Calculated properties

Compound, Case, Method, Remark, Result
aqueous equilibrium [TaO(OH)4(H2O)]⁻ + C2H2O4 ⇌ [Ta(C2O4)(OH)4]⁻ + 2 H2O, "ligand, in any protonation state: oxalate", ωB97M-V/SMD//B3LYP-D4 with 12 explicit outer waters plus a DLPNO-CCSD(T) correction found without them, "not checked against measurements, and ωB97M-V/SMD's mean absolute error on binding constants is 1.8 log units", common logarithm of the reaction equilibrium constant at 25 °C 10.8
ligand-exchange equilibrium [Ge(OH)4] + C4H6O6 ⇌ [Ge(C4H4O6)(OH)2(H2O)] + H2O in water, "ligand, in any protonation state: L-tartrate", DLPNO-CCSD(T)/CBS//B3LYP-D4 plus ωB97M-V/SMD solvation with no outer waters, "not checked against measurements, and ωB97M-V/SMD's mean absolute error on binding constants is 8.1 log units", common logarithm of the reaction equilibrium constant at 25 °C -1.1
the aqueous equilibrium [WO2F(OH)(H2O)2] + HF ⇌ [WO2F2(H2O)2] + H2O, -, LC-ωPBE-D3(BJ)/SMD//B3LYP-D4 with no outer waters, "not checked against measurements, and ωB97M-V/SMD's mean absolute error on binding constants is 8.1 log units", common logarithm of the reaction equilibrium constant at 25 °C 5.7
aqueous equilibrium [MoO3(OH)]⁻ + HF ⇌ [MoO3F(H2O)]⁻, -, r²SCAN-D4/SMD//B3LYP-D4 with no outer waters, "not checked against measurements, and ωB97M-V/SMD's mean absolute error on binding constants is 8.1 log units", common logarithm of the reaction equilibrium constant at 25 °C 4.0
aqueous equilibrium [TeOF5]⁻ + HF ⇌ [TeF6(OH)]⁻, -, PBE0-D3(BJ)/SMD//B3LYP-D4 with no outer waters, "not checked against measurements, and ωB97M-V/SMD's mean absolute error on binding constants is 8.1 log units", common logarithm of the reaction equilibrium constant at 25 °C -11.9
the aqueous equilibrium [WO4]²⁻ + H4SiO4 ⇌ [WO3(H2SiO4)(H2O)]²⁻, "ligand, in any protonation state: silicate", ωB97M-V/SMD//B3LYP-D4 with 12 explicit outer waters, "not checked against measurements, and ωB97M-V/SMD's mean absolute error on binding constants is 1.8 log units", "common logarithm of the reaction equilibrium constant at 25 °C -7.2; standard free energy of reaction (ΔG°_r, 25 °C) 41.0 kJ mol⁻¹"
the aqueous equilibrium [Zr(OH)4(H2O)2] + C10H16N2O8 ⇌ [Zr(C10H12N2O8)(H2O)2] + 4 H2O, "ligand, in any protonation state: ethylenediaminetetraacetate", ωB97M-V/SMD//B3LYP-D4 with 12 explicit outer waters, "not checked against measurements, and ωB97M-V/SMD's mean absolute error on binding constants is 1.8 log units", "common logarithm of the reaction equilibrium constant at 25 °C 29.1; standard free energy of reaction (ΔG°_r, 25 °C) -166.2 kJ mol⁻¹"
the aqueous equilibrium [SiO(OH)3]⁻ + C2H6O2 ⇌ [SiO(C2H5O2)(OH)2]⁻ + H2O, "ligand, in any protonation state: ethylene glycol", PBE0-D3(BJ)/SMD//B3LYP-D4 with no outer waters, "not checked against measurements, and ωB97M-V/SMD's mean absolute error on binding constants is 8.1 log units", common logarithm of the reaction equilibrium constant at 25 °C 0.4
ligand-exchange equilibrium [Zr(OH)4(H2O)2] + C2H8O7P2 ⇌ [Zr(C2H5O7P2)(OH)(H2O)4] + H2O in water, "ligand, in any protonation state: 1-hydroxyethane-1,1-diphosphonate", ωB97M-V/SMD//B3LYP-D4 with no outer waters, "not checked against measurements, and ωB97M-V/SMD's mean absolute error on binding constants is 8.1 log units", "common logarithm of the reaction equilibrium constant at 25 °C 19.1; standard free energy of reaction (ΔG°_r, 25 °C) -109.0 kJ mol⁻¹"
aqueous equilibrium [SbCl(OH)2] + Cl⁻ + H⁺ ⇌ [SbCl2(OH)(H2O)], -, r²SCAN-D4/SMD//B3LYP-D4 with 12 explicit outer waters, "not checked against measurements, and ωB97M-V/SMD's mean absolute error on binding constants is 1.8 log units", common logarithm of the reaction equilibrium constant at 25 °C -0.1
the aqueous equilibrium [TaO(OH)3(H2O)2] + NH2OH ⇌ [Ta(NH2O)(OH)4(H2O)] + H2O, "ligand, in any protonation state: hydroxylamine", ωB97M-V/SMD//B3LYP-D4 with 12 explicit outer waters plus a DLPNO-CCSD(T) correction found without them, "not checked against measurements, and ωB97M-V/SMD's mean absolute error on binding constants is 1.8 log units", common logarithm of the reaction equilibrium constant at 25 °C 1.1
ligand-exchange equilibrium [RuO2F(OH)(H2O)] + HF ⇌ [RuO2F2(H2O)] + H2O in water, -, ωB97M-V/C-PCM//B3LYP-D4 with no outer waters, "not checked against measurements, and ωB97M-V/SMD's mean absolute error on binding constants is 8.1 log units", common logarithm of the reaction equilibrium constant at 25 °C -1.4
the aqueous equilibrium [As(OH)3] + C3H4O4 ⇌ [As(C3H3O4)(OH)2] + H2O, "ligand, in any protonation state: malonate", ωB97M-V/SMD//B3LYP-D4 with 12 explicit outer waters plus a DLPNO-CCSD(T) correction found without them, "not checked against measurements, and ωB97M-V/SMD's mean absolute error on binding constants is 1.8 log units; a structure keeps a stray imaginary mode", common logarithm of the reaction equilibrium constant at 25 °C -1.7
"formation of [PtCl(OH)3(H2O)2] and H2O from [Pt(OH)4(H2O)2], Cl⁻ and H⁺ in aqueous solution", -, ωB97M-V/SMD//B3LYP-D4 with 12 explicit outer waters plus a DLPNO-CCSD(T) correction found without them, "not checked against measurements, and ωB97M-V/SMD's mean absolute error on binding constants is 1.8 log units", common logarithm of the reaction equilibrium constant at 25 °C 8.4
reaction [GeF2(OH)3]⁻ + HF ⇌ [GeF3(OH)2]⁻ + H2O in aqueous solution, -, ωB97M-V/SMD//B3LYP-D4 with no outer waters, "not checked against measurements, and ωB97M-V/SMD's mean absolute error on binding constants is 8.1 log units", "common logarithm of the reaction equilibrium constant at 25 °C 5.6; standard free energy of reaction (ΔG°_r, 25 °C) -31.9 kJ mol⁻¹"
ligand-exchange equilibrium [Ge(OH)4] + H4SiO4 ⇌ [Ge(H3SiO4)(OH)3] + H2O in water, "ligand, in any protonation state: silicate", r²SCAN-D4/SMD//B3LYP-D4 with 12 explicit outer waters, "not checked against measurements, and ωB97M-V/SMD's mean absolute error on binding constants is 1.8 log units", common logarithm of the reaction equilibrium constant at 25 °C 0.5